Computed values

crystal & space group & case & theory & remark & defect formation energy [eV] \\
\hline
Cd3Hg3S5Se & P1 & Va_Cd[0] (site 2 of 3), 36-atom cell, from the pure elements & DFT-HSE06 & doubtful: it includes the strain energy of another functional's geometry & 4.43 \\
Zr5Si2As & Fmmm & neutral Si interstitial, 32-atom cell, from the pure elements & DFT-PBEsol & - & 2.16 \\
CsHSe & R3m & Va_Se[0], 36-atom cell, from the pure elements & DFT-PBEsol & - & 2.06 \\
Co2HfSc & P4/mmm & Va_Hf[0], 32-atom cell, from the pure elements & r2SCAN+rVV10 & doubtful: it includes the strain energy of another functional's geometry & 4.68 \\
AlGa2N3 & Pm & Va_N[0] (site 4 of 6), 48-atom cell, from the pure elements & r2SCAN+D3(BJ) & doubtful: it includes the strain energy of another functional's geometry & 5.86 \\
Ba5BiSn2 & I4/mcm & Va_Sn[0], 32-atom cell, from the pure elements & DFT-PBEsol & - & 2.29 \\
Ca3Pd2 & R-3 & Va_Ca[0] (4-fold site), 30-atom cell, Ca-rich & rev-vdW-DF2 & doubtful: it includes the strain energy of another functional's geometry & 2.26 \\
Ba3O24Sr5Ti8 & P4/mmm & Ti_Sr[0] (site 2 of 4), 40-atom cell, from the pure elements & rSCAN & doubtful: it includes the strain energy of another functional's geometry & 4.32 \\